Mo2CuAl9 (space group P312) / PET-MAD-S 1.6 (machine-learned potential) (remark: without LO-TO splitting) / maximum zone-center phonon frequency (no LO-TO splitting): 392 1/cm
tetragonal YNbO4 (space group I41/a) / GGA-PBEsol / softest optical mode frequency at q = 0 (negative if unstable): 102.0 1/cm
MgHg2Zn2S5 (space group R3m) / PET-MAD-S 1.6 (machine-learned potential) / softest optical mode frequency at q = 0 (negative if unstable): 20.04 1/cm / directionally averaged lattice thermal conductivity κL at room temperature: 1.736 W/mK / in-plane (⊥ c) lattice thermal conductivity at room temperature: 2.349 W/mK / c-axis κ_lat at room temperature: 0.512 W/mK / directionally averaged lattice thermal conductivity at room temperature without isotope scattering: 1.787 W/mK
KIO3 (space group Pmn21) / PBE0-1/3+SOC / calculated smallest valence-to-conduction band gap at the same k-point: 5.123 eV [observed: KIO3 (P1): optical gap 4.02 eV (single crystal, 298 K, optical absorption edge)]